Bi2ICl (space group C2/m), temperature: 600, bands: hse06, doping: 20 by Boltzmann transport at a constant relaxation time (r2SCAN's bands fitted to HSE06's, with spin-orbit coupling) => Seebeck coefficient at 600 K and an electron concentration of 10²⁰ cm⁻³ in the constant relaxation time approximation -88 uV/K, n-type conductivity mass at 600 K and a doping level of 10²⁰ cm⁻³ 0.27 mₑ, Fermi surface complexity factor at 600 K for an electron concentration of 10²⁰ cm⁻³ 1.4, power factor S²σ at optimal electron doping at 600 K for a relaxation time of 10 fs 8.8 μW/(cm K²), maximum n-type power factor along the best axis at 600 K (τ = 10 fs) 21.0 μW/(cm K²), peak σS² along the most favorable axis relative to σS² along the least favorable axis at equal n-type doping (600 K) 10.6
GeNH (space group P-43m) by HSE => computed band-gap energy 2.60 eV
intermetallic KSn2 (space group Imma) by r²SCAN => crystal density 4.67 g/cm3, cohesive energy 2.69 eV atom⁻¹, D(EF) 0.437 per eV per atom
barium lanthanum phosphide (Ba3LaP3) (space group R3c) by r2SCAN+rVV10 => formation energy from the elements -1.44 eV atom⁻¹
intermetallic Ti2Os (space group I4/mmm) by linear response in PBEsol => λ 0.43
Li3YB2O6 (space group P21/c) by r²SCAN => formation energy from the elements -2.79 eV atom⁻¹
sodium copper telluride (NaCu3Te2) (space group R-3m) by r²SCAN => ε_inf 10.07, lowest optical phonon frequency at Γ 30 1/cm, highest Γ-point phonon frequency including LO–TO splitting 203 1/cm
zirconium mercury nitride (Zr5Hg3N) (space group P63/mcm) by a learned potential, Reuss's bound at 300 K, on a structure that the potential relaxed and DFT didn't => Reuss bulk modulus at 300 K from a machine-learning interatomic potential 125 GPa